Calculated properties

Formula & Symmetry & Theory & Atomic volume [A^3/atom] \\
\hline
Pd3Se & Cmcm & PET-OMat-S (machine-learned potential) & 17.0 \\